rhombohedral indium gallium zinc oxide in R3m, rhombohedral, oxygen monovacancy (V_O), RTA at 300 K, ordered model, O site with 1 Ga and 3 In neighbors, q = +2, defect density 1e20 cm⁻³, without phonon-carrier scattering | r2SCAN + T-matrix and Boltzmann transport (remark: this method missed its lab check on dopants that give free carriers; the defect's scattering is probably a little low; the real, disordered material conducts heat much less well; a lower structure may have been missed; this charge state may not be the stable one) | Λph at 50% cumulative κph: 210 nm